1. Zr3Cr2C2N3 [I4mm]: PET-OMat-S (machine-learned potential) lowest optical phonon at the zone centre (negative if imaginary) 37.94 cm⁻¹
2. rhombohedral La₅SeP₄ [R-3m, No. 166]: PET-MAD-S 1.6 (machine-learned potential) lowest optical phonon at the zone centre (negative if imaginary) 55.15 cm⁻¹
3. monoclinic C₄H₄As₈ [P2₁/c, No. 14]: rVV10 lowest optical phonon at the zone centre (negative if imaginary) 30.56 cm⁻¹
4. hexagonal GaNbTiC [P-6m2, No. 187]: hybrid DFT (HSE06) lowest optical phonon at the zone centre (negative if imaginary) 90.64 cm⁻¹
5. hexagonal NiMn₄C₂As [P-6m2, No. 187]: DFT (PBEsol) lowest optical phonon at the zone centre (negative if imaginary) 79.67 cm⁻¹
6. Ru3RhPt2 [P3m1]: MACE-MPA-0 (machine-learned potential) lowest optical phonon at the zone centre (negative if imaginary) 29.28 cm⁻¹
7. orthorhombic RuTiZr₄N₆ [Amm2, No. 38]: PET-OMat-S (machine-learned potential) lowest optical phonon at the zone centre (negative if imaginary) -47.82 cm⁻¹
8. tetragonal Fe₂La₃O₇ [I4/mmm, No. 139]: MACE-MPA-0 (machine-learned potential) lowest optical phonon at the zone centre (negative if imaginary) -292.8 cm⁻¹